Calculated properties

## MgO in Fm-3m, B on Mg's site next to Ti on Mg's site, charge +2, spin 1/2, about C1 symmetry
DFT-HSE06 results
net spin on all the B atoms: 0.00 electrons
net spin on all the Mg atoms: 0.01 electrons
net spin on all the O atoms: 0.10 electrons
net spin on all the Ti atoms: 0.89 electrons

## cubic Mo in Im-3m, randomly distributed Ta_Mo substitutional defects, 6.0 per 100 lattice sites
DFT-PBEsol results
root-mean-square displacement of the atoms from their lattice sites: 0.02 Å
largest principal strain against the perfect crystal at equal volume (in any cell, uncertain by up to 2 points): 0.1 %

## In-Ga-O in the amorphous phase (In:Ga at. ratio 2:1), O atom (bonded to 5 In; 3.02 Å from the defect) at interstitial H (charge -1; as a hydroxyl; nearest metals Ga at 2.6 Å, In at 2.7 Å, In at 2.7 Å, In at 2.8 Å and Ga at 3.0 Å)
LAK on r2SCAN geometries results
remark: such values missed their lab check; a learned potential made the glass; it may ionize in a larger cell; metals trap two of the electrons, and in HSE06 such forms are almost never as stable as charge +1
quadrupole coupling C_Q of ¹⁷O: 1.96 MHz

## a single Bi adatom at a close-packed step of Nb(110)
transition-state theory on RPBE with PBEsol's prefactor results
remark: the same calculation in r2SCAN+rVV10 missed its lab check on barriers; the slab's magnetism may be an artefact; the prefactor is assumed, and may be tenfold off
rate per path of descending the step by exchange (25 °C): 0.017 s⁻¹
rate per path of descending the step by exchange (100 °C): 10 s⁻¹
rate per path of descending the step by exchange (250 °C): 15000 s⁻¹
rate per path of descending the step by exchange (400 °C): 860000 s⁻¹